DFT results

the reactant complex of the gas-phase protolysis MoBr4 + CH3OH → Mo(CH3O)Br3 + HBr, triplet by ωB97X-D3(BJ) -> Mo-Br bond length (bond that breaks during the reaction) 2.40 Å, Mayer bond index of the Mo-Br bond that the reaction cleaves 1.06, H-O bond length (bond that breaks during the reaction) 0.97 Å, Mayer bond index of the H-O bond that the reaction cleaves 0.94, d(Mo–O) for the bond formed by the reaction 2.26 Å, Mo-O MBO (bond formed on reaction) 0.28